Simulation summary

- Sn2O3 (tin sesquioxide) [C2/m], 2D slab, 2 monolayers: rVV10 average electron effective mass 0.52 m0
- ordered Na0.8Li0.2I [Immm]: r2SCAN meta-GGA average electron effective mass 0.29 m0
- Sc2C3N6 [C2/m]: BLYP average electron effective mass 0.88 m0
- ScHI2 [R3m]: r2SCAN+D3(BJ) (remark: doubtful) average electron effective mass 1.07 m0
- Li3AcAsP [C2/m]: r2SCAN meta-GGA (remark: doubtful) average electron effective mass 0.35 m0
- HfTi2SiO8 [Cmm2]: r2SCAN+D3(BJ) average electron effective mass 1.42 m0
- Sr2LaTaO6 [C2/m]: DFT (PBEsol) average electron effective mass 0.76 m0
- Ca2WO5 [C2]: LAK average electron effective mass 2.97 m0
- ordered Sn0.5Ge0.5Se [P2_1/c], 2D slab, 1L: rVV10 (remark: doubtful: it relaxed to a cell whose proportions differ from the given one's by over 8%) average electron effective mass 0.18 m0
- Pb3TeSeBr2 [P-1]: DFT-LDA average electron effective mass 0.25 m0
- ordered Ba0.75Sr0.25O [Cmmm]: DFT (PBEsol) (remark: doubtful) average electron effective mass 0.51 m0
- ordered AlP0.8Sb0.2 [Cm]: EV93 (remark: doubtful) average electron effective mass 0.37 m0
- Si2Sb2TeS5 [P1]: rev-vdW-DF2 (remark: doubtful) average electron effective mass 0.23 m0
- Cs6P2Se5S [Cm]: WC average electron effective mass 0.65 m0
- InGaAl4Sb6 [Cm]: GAM (remark: doubtful: the gap is so narrow that the bands may be inverted) average electron effective mass 0.03 m0
- ordered WS1.5Te0.5 [C2/m], 2D slab, 3 monolayers: HSE06+D3(BJ) average electron effective mass 0.51 m0